formula & symmetry & functional & remark & energy relative to the Pnma phase [meV/atom] \\
\hline
ZrTe & P-6m2 & revTPSS & - & -43.07 \\
Al$_2$SiO$_5$ & C2/c, No. 15 & SevenNet-l3i5 (machine-learned potential) & - & 90.15 \\
GeS & F$\bar{4}$3m, No. 216 & PET-OMat-S (machine-learned potential) & doubtful: it includes the strain energy of another functional's geometry & 269.6 \\
platinum germanide (PtGe) & P6$_3$/mmc, No. 194 & MS2 & doubtful: it includes the strain energy of another functional's geometry & 49.98 \\
calcium fluoride (CaF$_2$) & P4$_2$/mnm, No. 136 & SCAN & doubtful: it includes the strain energy of another functional's geometry & 59.41 \\
tetragonal ZrSrO$_3$ & - & WC & doubtful: it includes the strain energy of another functional's geometry & 11.45 \\
hexagonal HgO & - & SevenNet-l3i5 (machine-learned potential) & doubtful: it includes the strain energy of another functional's geometry & 4.50 \\